Computed values

a-InGaZnO$_4$ at a low density of 5.53 g/cm³, O atom (bonded to 1 In and 2 Ga; 3.73 Å from the defect) at interstitial H (charge -1; as a hydroxyl; nearest metals Zn at 2.5 Å, Zn at 2.5 Å, In at 2.6 Å, Ga at 2.7 Å and Ga at 2.9 Å)
functional: LAK on r2SCAN geometries
remark: such values missed their lab check; a learned potential made the glass; metals trap two of the electrons, and in HSE06 such forms are almost never as stable as charge +1
¹⁷O quadrupole coupling constant (C_Q): 4.45 MHz